Calculated properties

single O₂ molecule in an interstitial position in amorphous 1:2 In-Ga oxide, n-type limit with EF at the CBM, vs. O₂ gas
functional: HSE06 hybrid DFT
remark: a learned potential made the glass; not checked against measurements, and a related check on crystals missed; without dispersion
standard deviation over sites beside voids of the formation energy (charge 0): 0.34 eV
standard deviation over sites beside voids of the formation energy (charge -1): 0.23 eV
standard deviation over sites beside voids of the formation energy (charge -2): 0.31 eV

single N₂ molecule in an interstitial position in amorphous 1:5 In-Zn oxide, n-type limit with EF at the CBM, vs. N₂ gas
functional: r2SCAN meta-GGA
remark: a learned potential made the glass; not checked against measurements; without dispersion
standard deviation over sites beside voids of the formation energy (charge 0): 0.41 eV

water molecule taken up intact or as two OH groups by amorphous InGaZnO₄ formed by cooling at 270 kelvin per picosecond, Fermi level at the conduction band minimum, against water vapour
functional: HISS
remark: a learned potential made the glass; not checked against measurements, and a related check on crystals missed; without dispersion
standard deviation over sites beside voids of the formation energy (charge 0, as two hydroxyls): 0.37 eV
standard deviation over sites beside voids of the formation energy (charge 0, as a whole molecule): 0.24 eV

interstitial molecular O₂ in amorphous In-Ga-Zn-O with In:Ga:Zn of 3:1:2, n-type limit with EF at the CBM, vs. O₂ gas
functional: r2SCAN meta-GGA
remark: a learned potential made the glass; not checked against measurements, and a related check on crystals missed; without dispersion
standard deviation over sites beside voids of the formation energy (charge 0): 0.56 eV
standard deviation over sites beside voids of the formation energy (charge -1): 0.32 eV
standard deviation over sites beside voids of the formation energy (charge -2): 0.33 eV

single H₂ molecule in an interstitial position in amorphous 1:1 In-Zn oxide, n-type limit with EF at the CBM, vs. H₂ gas
functional: HSE06 (relaxed in HSE06)
remark: a learned potential made the glass; not checked against measurements
standard deviation over sites beside voids of the formation energy (charge 0, where H2 stays whole): 0.10 eV

an interstitial O2 molecule in amorphous In-Ga-Zn oxide (In:Ga:Zn = 2:3:1), Fermi level at the conduction band minimum, against O2 gas
functional: r2SCAN meta-GGA
remark: a learned potential made the glass; not checked against measurements, and a related check on crystals missed; without dispersion
standard deviation over sites beside voids of the formation energy (charge 0): 0.31 eV
standard deviation over sites beside voids of the formation energy (charge -1): 0.30 eV
standard deviation over sites beside voids of the formation energy (charge -2): 0.25 eV

one added water molecule (whole or as two hydroxyls) in amorphous In-Ga-Zn oxide (In:Ga:Zn = 1:2:1), Fermi level at the conduction band minimum, against water vapour
functional: HISS
remark: a learned potential made the glass; not checked against measurements, and a related check on crystals missed; without dispersion
standard deviation over sites beside voids of the formation energy (charge 0, as two hydroxyls): 0.37 eV
standard deviation over sites beside voids of the formation energy (charge 0, as a whole molecule): 0.20 eV

one added water molecule (whole or as two hydroxyls) in amorphous In-Zn oxide (In:Zn = 1:3), Fermi level at the conduction band minimum, against water vapour
functional: HSE06 (relaxed in HSE06)
remark: a learned potential made the glass; not checked against measurements, and a related check on crystals missed; without dispersion
standard deviation over sites beside voids of the formation energy (charge 0, as two hydroxyls): 0.27 eV